Simulation summary

Formula; Case; Functional; Remark; Isotropic hyperfine coupling constant A_iso of the 91Zr nucleus with the most spin density, charge state +1 [MHz]
vacant O site near the interface of the ZrO2/SiO2 stack on the (001) face of Si; 3.7 Å into the amorphous ZrO2 from interface 3, the second interface of SiO2 with ZrO2, at a site bonded to 3 Zr; HSE06; "one site in one model; this method missed its lab check"; -281.7